Computed values

Formula	System	Functional	Remark	Result
m-HfO2 (101) slab in vacuum (P21/c, 7 cation layers)	uncovered surfaces	r2SCAN+rVV10	not checked against measurements; the k-mesh can miss a band edge	electron affinity (from the bulk band edge, mean of both faces) 1.79 eV
unsupported 5-cation-layer (111) slab cleaved from ferroelectric o-ZrO2 (Pca21)	top and bottom surfaces each with 4 NH replacing oxygen per 46 Å² cell, polar direction c	one-shot HSE06 on r2SCAN+rVV10 orbitals and geometries	not checked against measurements; sensitive to the arrangement of H; the k-mesh can miss a band edge	electron affinity (from the bulk band edge, polarization's positive face) -0.01 eV; electron affinity (from the bulk band edge, polarization's negative face) 1.26 eV
unsupported 4-cation-layer (011) slab cleaved from ferroelectric o-Hf0.5Zr0.5O2 (Pca21)	polarization along the c axis, alternating Hf/Zr layers, per 37 Å² surface cell: 3 adsorbed H2O per side, 1 H⁺ moved from the positive to the negative side	one-shot HSE06 on r2SCAN+rVV10 orbitals and geometries	not checked against measurements; sensitive to the arrangement of H; the k-mesh can miss a band edge	electron affinity (from the bulk band edge, polarization's positive face) 1.83 eV; electron affinity (from the bulk band edge, polarization's negative face) 0.99 eV
a free-standing (101) film of 6 cation layers cut from anatase (I41/amd) TiO2	2×1 cell, bare	one-shot HSE06 on r2SCAN+rVV10 orbitals and geometries	not checked against measurements; one-shot gaps come out too wide in this compound; the k-mesh can miss a band edge	electron affinity (from the bulk band edge, mean of both faces) 4.38 eV